Computed values

Formula	Space group	Case	Method	Remark	Result
ScGaAl	P-6m2	W substituting for Sc, 1 in 12	DFT (r2SCAN)	-	density of states N(E) averaged over approximately E_F ± 0.4 eV 0.344 states/eV per atom
Au1 Ni2 Zr2	P4/mbm	W_Zr, 1/12 substitution	hybrid DFT (HSE06)	-	density of states N(E) averaged over approximately E_F ± 0.4 eV 0.468 states/eV per atom
Co3 Ge3 Pd1 Si1	Cm	Pt_Pd, 1/4 substitution	vdW-DF3-opt1	-	density of states N(E) averaged over approximately E_F ± 0.4 eV 0.581 states/eV per atom
Pd2 Ti1 V5	P-4m2	Ta_Ti, 1/4 substitution	r²SCAN-L	-	density of states N(E) averaged over approximately E_F ± 0.4 eV 1.238 states/eV per atom
D019 Ti3Sn	-	-	vdW-DF2	-	density of states N(E) averaged over approximately E_F ± 0.4 eV 1.408 states/eV per atom
Pt1 Sb2 Zr6	P31m	As_Sb, 1/12 substitution	MS-B86bl	-	density of states N(E) averaged over approximately E_F ± 0.4 eV 0.718 states/eV per atom
Al1 Nb1 Zn2	P4/mmm	-	DFT (PBEsol)	-	density of states N(E) averaged over approximately E_F ± 0.4 eV 0.245 states/eV per atom
C1 Ge10 Si1	Cm	neutral V_Ge (site 4 of 10), 36-atom supercell	hybrid DFT (HSE06)	-	density of states N(E) averaged over approximately E_F ± 0.4 eV 0.176 states/eV per atom
B2 TiRu	Pm-3m	-	HLE17	doubtful: the average over energy may be far from the value at the Fermi level itself, and can even change the other way	density of states N(E) averaged over approximately E_F ± 0.4 eV 0.514 states/eV per atom
SmBi2O4Br	P4/mmm	-	DFT (PBEsol)	-	density of states N(E) averaged over approximately E_F ± 0.4 eV 0.693 states/eV per atom; spin polarization near the Fermi level 99.38 %; maximum spin magnetic moment on a single atom 4.971 Bohr magnetons
C2 Tc1 U1	Pnma	-	r²SCAN+D3(BJ)	-	density of states N(E) averaged over approximately E_F ± 0.4 eV 1.170 states/eV per atom
Au1 Bi2 Pd3 Sb6	R-3	neutral V_Bi, 48-atom supercell	SCAN+rVV10	-	density of states N(E) averaged over approximately E_F ± 0.4 eV 0.403 states/eV per atom
Al19 Mg1 Mo4	P1	dopants on nearby sites	DFT (PBEsol)	-	density of states N(E) averaged over approximately E_F ± 0.4 eV 0.242 states/eV per atom
Co1 Cr1 Mn2	P4/mmm	neutral Cr_Co, 32-atom supercell	DFT (r2SCAN)	doubtful	density of states N(E) averaged over approximately E_F ± 0.4 eV 0.359 states/eV per atom; spin polarization near the Fermi level 66.13 %; cell spin magnetic moment 43.05 Bohr magnetons; maximum spin magnetic moment on a single atom 3.386 Bohr magnetons
Cu1 Pd7	Fm-3m	Zn_Cu, 1/4 substitution	DFT (r2SCAN)	doubtful	density of states N(E) averaged over approximately E_F ± 0.4 eV 1.268 states/eV per atom
Hf3Ti2C5	C2/m	Ta substituting for Ti, 1 in 6	DFT (r2SCAN)	-	density of states N(E) averaged over approximately E_F ± 0.4 eV 0.144 states/eV per atom